Task: estimate the TASK result for an O vacancy near the interface of a-HfO$_2$ on ML WSe$_2$ (2.0 Å into the a-HfO$_2$ from interface 1) (remark: one site in one model; one charge is only metastable; the defect moves or rebonds away from this site; includes a wider rearrangement of the stack; a lower structure may be missing; the same calculation in HSE06 missed its lab check).
Answer: energy separation from the monolayer WSe$_2$ VBM up to the (+2/+1) transition level 2.29 eV and energy separation from the monolayer WSe$_2$ VBM up to the (+2/0) transition level 2.02 eV